At the r2SCAN+D3(BJ) level, YNiNS [R-3m, #166] shows a lowest zone-center optical phonon frequency (negative if imaginary) of 46.50 cm^-1.
According to DFT-PBEsol, ScRu2Ga [Fm-3m, #225] has a resistivity ρ at 300 K of 32 μΩ cm.
According to PET-OMat-S (machine-learned potential), In2GaP3 [I-4m2, #119] (pressurized to 4 GPa) has a cell volume per atom of 23 A^3/atom.
At the DFT (LDA) level, GaAlSe2 [P-6m2, #187] shows an average electron effective mass of 0.56 m_e.
At the DFT-HSE06 level, RuCu [P4mm, #99] shows a formation energy per atom of 0.3 eV/atom.
At the r2SCAN+rVV10+SOC level, Ga3Al2N3Sb2 [R3m, #160] (remark: doubtful) shows a near-Fermi-level density of states (DOS, window half-width ≈ 0.2 eV) of 0.191 states/eV per atom.
According to DFT-HSE06, GaAl3BAs5 [R3m] (+1.5% biaxial strain in the (0001) plane, other dimensions held) has a calculated smallest direct gap of 0.846 eV, a strain energy per atom of 5.532 meV/atom and a mean in-plane stress (negative in compression) of 2.712 GPa.
According to DFT-r2SCAN, Be2Mg2STe3 [P-4m2, #115] (remark: doubtful) has a directionally averaged hole effective mass (harmonic mean) of 0.455 m_e.
At the r2SCAN+D3(BJ)-ATM level, Ba2Sr2SSe3 [Pmmm, #47] shows a calculated E_gap of 2.5 eV.
According to r2SCAN+D3(BJ), HfZr2S6 [P-31m, #162] has a cell volume per atom of 23 A^3/atom.
According to TM, ZrNbMo2Ge2 [P4mm, #99] has a cell volume per atom of 17 A^3/atom.
According to PET-OMat-S (machine-learned potential), Ti3Mn [Immm, #71] has a lowest zone-center optical phonon frequency (negative if imaginary) of 107.7 cm^-1.
At the DFT (LDA) level, Sn3GeS2Se6 [P3m1] (-0.8% biaxial strain in the (0001) plane) shows a cell volume per atom of 23 A^3/atom.
According to optB88-vdW, Hg3Zn5S5Se3 [P3m1] (remark: doubtful: it includes the strain energy of another functional's geometry) has a formation energy per atom of -0.6 eV/atom.
At the DFT-PBEsol level, In5AlP3As3 [P3m1] shows a directionally averaged hole effective mass (harmonic mean) of 0.076 m_e, a Voigt–Reuss–Hill shear modulus of 31.17 GPa, a polycrystalline Young's modulus (Hill) of 80.36 GPa, an elastic constant C11 of 111.6 GPa and an elastic constant C12 of 43.05 GPa.
At the DFT-HSE06 level, Zr6Al2GaC3 [C2/m, #12] shows a calculated E_gap of 0.0 eV.